Task: estimate the HSE06 on r2SCAN geometries result for an O atom (bonded to 2 In and 1 Ga; 2.82 Å from the defect) at an O vacancy (charge 0; the missing O was bonded to 2 Ga and 2 Zn; nearest metals Ga at 1.5 Å, Ga at 1.6 Å, Zn at 2.5 Å, Zn at 3.3 Å and Zn at 3.6 Å) in InGaZnO4 (amorphous, low density, 5.24 g/cm³) (remark: such values missed their lab check; a learned potential made the glass).
Answer: nuclear quadrupole coupling constant C_Q of ¹⁷O 4.83 MHz